Simulation summary

Formula; Symmetry; Theory; Remark; Result
monoclinic K3Sm2ErS6; C2/m, No. 12; r2SCAN+rVV10; 4f levels left out; "energy above hull 3 meV/atom; density 4.13 g/cm³"
Y3Cu8Zn; R3m; DFT (r2SCAN); -; "colour CIELAB (L*) 79; colour CIELAB (a*) -1; colour CIELAB (b*) 5; colour CIELAB (C*) 5"
Na3FeS3; P21/c; DFT (r2SCAN); -; mean electron mass 22.00 electron masses
tetragonal Co3Pt; I4/mmm, No. 139; DFT (r2SCAN); -; volume 12.1 Å³ per atom
ZrPd8Al2; Immm; DFT (r2SCAN); -; states at the Fermi level 0.35 per eV per atom
trigonal KAgThCl6; P-31c, No. 163; r2SCAN+rVV10; -; hole mass (in the ab plane) 33 m_e
orthorhombic MnAmSe3; Cmcm, No. 63; DFT (r2SCAN); -; "mean Bader charge (Mn) 1.18 e; mean Bader charge (Am) 1.58 e; mean Bader charge (Se) -0.92 e"
monoclinic Bi2In4S9; P21/m, No. 11; r2SCAN+rVV10; -; bulk modulus 38 GPa
PbO; I4/m; r2SCAN + SOC; -; "valence spin splitting 0.00 meV; valence spin splitting coefficient α 0.00 eV Å; conduction spin splitting 0.00 meV; conduction spin splitting coefficient α 0.00 eV Å"
Pr3Ni4Ge4; Immm; DFT (r2SCAN); -; "interband ε2 (0.5 eV) 78; interband ε2 (0.75 eV) 54; interband ε2 (1 eV) 34; interband ε2 (1.25 eV) 27; interband ε2 (1.5 eV) 21; interband ε2 (2 eV) 13"
tetragonal AcAl2AmO6; P42/ncm, No. 138; r2SCAN shifted to the HSE06 gap; -; "refractive index at 589 nm (across c) 2.21; refractive index at 589 nm (along c) 2.20"
GaCrSe3; Cmc21; hybrid DFT (HSE06); -; calculated least direct gap 1.79 eV
rhombohedral Sr3La3MgTe8; R-3m, No. 166; r2SCAN+rVV10; -; "unscreened plasma energy of free electrons 2.02 eV; lowest plasmon 0.76 eV; width of clear window above plasmon 0.73 eV; sunlight absorbed by an opaque piece 78 %; daylight through a 10 nm film 81 %; width of hyperbolic range 0.00 eV"
NiAuO2; R-3m; r2SCAN+U; -; "wavelength (dip in reflectance) 620 nm; reflectance (dip in reflectance) 11 %"
monoclinic Rh2AuAl8; C2/m, No. 12; DFT (r2SCAN); -; bulk modulus 134 GPa
orthorhombic HfTiW14; Cmmm, No. 65; DFT (r2SCAN); -; "reflectance (450 nm) 53 %; reflectance (550 nm) 55 %; reflectance (633 nm) 59 %; reflectance (650 nm) 59 %"